DFT results

Within r²SCAN+rVV10, tetragonal SnPBr (No. 88) is found to have a bulk modulus K of 18 GPa.
Within B3LYP, trigonal Ca27PdC26Se9 (No. 156) is found to have a net magnetization of 0.00 Bohr magnetons per atom.
triclinic TiSi7As8S8 (No. 1) was studied in G0W0 with spin-orbit coupling, where its calculated band gap equals 2.04 eV.
orthorhombic Mo2Co2BeSi (No. 63) was studied in r²SCAN, where its bulk modulus K equals 250 GPa.
Within r²SCAN, La19Ir4In17 (P4/m) (remark: the magnetic order is undecided) is found to have a largest atom-resolved magnetic moment of 0.18 μB, a spontaneous magnetization of 0.00 T, an absolute spin polarisation at the Fermi level of 0.00 % and an E(lowest non-FM order) − E(FM) of -3 meV per magnetic atom.
Within r²SCAN, orthorhombic ScNiAs (No. 62) is found to have an atomic volume of 15.2 Å^3/atom.
tetragonal Mg6ZnVO8 (No. 123) was studied in r²SCAN+U, where its net magnetization equals 0.00 Bohr magnetons per atom.
Within r²SCAN, monoclinic CaSi4O9 (No. 4) is found to have a volumetric mass density of 2.66 g/cm3, a formation energy with respect to competing phases of 54 meV per atom and an atomisation energy per atom of 6.37 eV atom⁻¹.
Within HSE, orthorhombic Rb2PdS (No. 63) is found to have a calculated band gap of 1.20 eV.
The (100) surface of Mg2PN3 (Cmc21) was studied in r²SCAN (remark: on (100), next to Mg and N), where its r2SCAN H2(g) dissociative chemisorption barrier equals 0 eV, its energy barrier for H2 dissociation from the molecularly adsorbed state (r²SCAN) equals 0.13 eV, its transition-state energy ETS for dissociative adsorption of H2 (r²SCAN) equals 0.00 eV and its r2SCAN dissociative adsorption energy of H2 (adjacent fragments) equals -0.46 eV.
rhombohedral Zr3C (No. 166) was studied in r²SCAN, where its bulk modulus K equals 115 GPa.
Within r²SCAN+U, monoclinic CuMg4O5 (No. 12) is found to have a largest atom-resolved magnetic moment of 0.66 μB, a spontaneous magnetization of 0.00 T and an E(lowest non-FM order) − E(FM) of -51 meV per magnetic atom.
trigonal K2Ba2Ni3TeO12 (No. 164) was studied in r²SCAN+U, where its weighted surface energy γ̄ (Wulff shape) equals 0.56 J/m2, its dominant facet family's share of the equilibrium crystal shape (ECS) area equals 79 %, its degree of flatness of the equilibrium particle shape equals 1, its equilibrium crystal shape (ECS) elongation equals 3.27, its ECS sphericity equals 0.78 and its E_f of a 5 nm nanoparticle equals -1.528 eV atom⁻¹.
tetragonal MgCdSi2As4 (No. 82) was studied in r²SCAN+rVV10, where its formation energy from the elements equals -0.30 eV atom⁻¹.
rhombohedral KMoO2 (No. 166) was studied in r²SCAN+U, where its bulk modulus K equals 108 GPa.
orthorhombic Mg31SiTe24S8 (No. 35) was studied in HSEsol, where its calculated fundamental gap including spin–orbit effects equals 1.08 eV, its volumetric mass density equals 3.54 g/cm3 and its formation energy with respect to competing phases equals 73 meV per atom.
tetragonal MgNiGa (No. 129) was studied in r²SCAN, where its atomic volume equals 15.8 Å^3/atom.
Rb2CO3 (P21/c) was studied in HSE, where its calculated band gap equals 5.60 eV.
hexagonal Fe6GeSb3 (No. 176) (double counting: fixed, kelvin: 600) was studied in r²SCAN+DMFT at 600 K with a fixed double counting, paramagnetic, where its DMFT gap in the paramagnetic phase equals 0.0 eV, its largest PM-state long-lived site magnetic moment along one axis calculated with DMFT equals 2.03 μB and its largest equal-time local moment along one axis in DMFT equals 2.45 μB.
tetragonal Li5SbTe (No. 123) was studied in r²SCAN+rVV10, where its volumetric mass density equals 3.42 g/cm3, its formation energy with respect to competing phases equals 29 meV per atom and its atomisation energy per atom equals 2.81 eV atom⁻¹.
MgAl2O4 (R3m) was studied in HSE, where its calculated band gap equals 7.00 eV.
cubic Fe10GaB3 (No. 225) was studied in r²SCAN, where its volumetric mass density equals 7.31 g/cm3, its formation energy with respect to competing phases equals 103 meV per atom, its atomisation energy per atom equals 4.95 eV atom⁻¹ and its Fermi-level density of states equals 0.41 per eV per atom.
Experimentally, RbI (Fm-3m) has a bulk modulus of 10.6 GPa (300 K). Within r²SCAN+rVV10, rocksalt rubidium iodide (No. 225) is found to have a bulk modulus K of 13 GPa.
monoclinic IrPt4Cu7Au2Ga2(21-2) surface (No. 10) was studied in RPBE, where its adsorption energy of atomic carbon at the GGA-RPBE level equals 2.46 eV.
tetragonal LaTh2Sc (No. 123) was studied in r²SCAN, where its shear modulus G equals 26 GPa and its elastic modulus equals 67 GPa.
Within r²SCAN+U+rVV10, a (01-1)-oriented surface of triclinic TiVO4(OH) (No. 2) is found to have a specific surface energy of 0.75 J/m2.
monoclinic Cs2NiTe3 (No. 11) was studied in r²SCAN+rVV10, where its volumetric mass density equals 5.08 g/cm3, its formation energy with respect to competing phases equals 26 meV per atom and its atomisation energy per atom equals 3.11 eV atom⁻¹.
orthorhombic SrSn2Bi(021) surface (No. 63) was studied in r²SCAN+rVV10, where its specific surface energy equals 0.47 J/m2.
Within r²SCAN, tetragonal NiPdSi (No. 129) is found to have a volumetric mass density of 7.79 g/cm3, an atomisation energy per atom of 4.96 eV atom⁻¹ and a Fermi-level density of states of 0.413 per eV per atom.
Within r²SCAN+U, orthorhombic CsCoGeO4 (No. 33) is found to have a net magnetization of 0.00 Bohr magnetons per atom.
monoclinic Na2As7Te12 (No. 12) (compare: mixture) was studied in PBEsol against the same mixture relaxed again, where its formation energy with respect to competing phases (PBEsol) equals 38 meV per atom.
Within r²SCAN, against HSE06's band edges, a silver interstitial defect in cubic Sr2HfSiO6 (No. 225) is found to have a donor transition level below the conduction band minimum of 1.18 eV, a defect acceptor level above the valence band edge of 4.81 eV and a deepest defect level measured from the nearest band edge of 1.61 eV.